Computed values

Task: estimate the hybrid DFT (HSE06) result for the (010) surface of monoclinic CuGeSiP₃ [Cm] (3.7 Å thick).
Answer: ionization potential 5.66 eV

Task: estimate the HSE12 result for a two-dimensional (2D) nanosheet of ScOI.
Answer: ionization potential 6.55 eV

Task: estimate the HSE12s result for the (111) surface of Na2PdH6 [Fm-3m] (4.2 Å film).
Answer: ionization potential 6.37 eV

Task: estimate the DFT (r2SCAN) result for the (100) surface of tetragonal CuAsO₄ [I4₁md] (9.5 Å thick).
Answer: ionization potential 7.64 eV